First-principles data

## triclinic Hf$_3$SnO$_8$ (space group P1)
r²SCAN results
energy of formation: -3.29 eV/atom